* monoclinic HSeTeY in No. 6: rVV10 compression modulus 25 GPa
* monoclinic Cl4Cs2InTl in No. 10: GGA-PBEsol compression modulus 19 GPa
* PbSi3Ge4 in P3m1: GGA-PBEsol compression modulus 66 GPa
* Ti2NbSb in P4/mmm: GGA-PBEsol compression modulus 140 GPa
* cubic V3Zr in No. 225: GGA-PBEsol compression modulus 155 GPa
* rhombohedral Ge7Si4Sn3 in No. 160: PET-MAD-S 1.6 (machine-learned potential) compression modulus 64 GPa
* Ba2AlVO6 in Fm-3m: N12 compression modulus 172 GPa
* tetragonal ordered NaCl0.5I0.5 in No. 122: GGA-PBEsol compression modulus 14 GPa